Calculated properties

## tetragonal BaGeP2 (space group I-42d)
DFT-PBEsol results
Debye temperature (elastic): 260.9 K